Simulation summary

pristine Cu(111), reaction C4H4N* + H2O → pyrrole + OH* at a full inhibitor layer of pyrrole (bound by pyrrole → C4H4N* + ½ H2; 4.0 per nm²), lateral cell area 1.48 nm², under 10 Pa of gas by transition-state theory on rev-vdW-DF2//r2SCAN+rVV10 (remark: r2SCAN+rVV10 missed its lab check on layers' densities and losses) => log10(k_−1/s⁻¹) for the reverse step at 250 °C 12.4, log10 of the probability of reaction per gas-surface collision at 250 °C -4.3
non-crystalline HfO2 with 6.7 surface OH groups per square nanometer, reaction [C6H5S]* + HfCl4 → Cl* + [C6H5S]HfCl3 at a full inhibitor layer of benzenethiol (bound by PhSH + OH* → C6H5S* + H2O; 4.2 per nm²), less one molecule per cell,, lateral cell area 1.19 nm², under 10 Pa of gas by transition-state theory on optB88-vdW//r2SCAN+rVV10 (remark: not checked against measurements; from a constrained structure, not a true saddle; in the adsorbed product the ligand only bridges to the surface; one patch of a glass that a learned potential made; the products lie above the transition state; with estimated vibrations) => log10(k_−1/s⁻¹) for the reverse step at 250 °C 10.9
pristine Mo(110), reaction C6H17N2Si* + H2 → SiMe2(NMe2)2 + H* at a full inhibitor layer of bis(dimethylamino)dimethylsilane (bound by SiMe2(NMe2)2 → SiC6H17N2* + ½ H2; 2.0 per nm²), lateral cell area 1.54 nm², under 10 Pa of gas by transition-state theory on r2SCAN+rVV10 (remark: this method missed its lab check on layers' densities and losses; a barrierless path may exist; a higher saddle may lie on the way) => log10(k_−1/s⁻¹) for the reverse step at 250 °C 10.6, log10 of the probability of reaction per gas-surface collision at 250 °C -1.9
bare TiN(100), reaction MoOCl4 → MoOCl3* + Cl* at a full inhibitor layer of butanethiol (bound by BuSH → C4H9S* + ½ H2; 5.6 per nm²), less one molecule per cell,, 1.78 nm² cell, gas at 10 Pa by transition-state theory on rev-vdW-DF2//r2SCAN+rVV10 (remark: not checked against measurements; from a constrained structure, not a true saddle; other bonds change too; the inhibitors move aside, over an unknown barrier; the reference layer relaxed to a lower form; the top may be a constrained point on the way into the layer; with estimated vibrations) => log10(k_−1/s⁻¹) for the reverse step at 400 °C 8.9